DFT results

* InMgCa (space group P4/nmm): r²SCAN (remark: elastically unstable) density 3.55 g/cm³
* Rh4Sm3Ge13 (space group Pm-3n): r²SCAN density 8.18 g/cm³